Simulation summary

RhAl (CsCl prototype), Σ5 (310)[001] symmetric tilt GB, S on Rh site, substituting for Rh 0.9 Å from the boundary plane, one solute atom per 0.84 nm² by DFT-r2SCAN (remark: not checked against measurements) → impurity segregation energy with respect to a substitutional lattice site in bulk RhAl (negative if bound) -2.21 eV
Cl replacing Al at the coincidence interface of RhAl(110) with O-terminated α-quartz SiO₂(0001), substituting for Al 0.8 Å from the interface plane, one solute atom per 1.25 nm², matched at 10:6 surface cells, rotated by 0°, SiO2 strained by 0.9% and -1.1% by DFT-r2SCAN (remark: not checked against measurements; an idealized interface, with no sites tried inside the SiO2; the partner has distorted; a lower structure may exist; a lower, rearranged form isn't counted) → impurity segregation energy with respect to a substitutional lattice site in bulk RhAl (negative if bound) -1.84 eV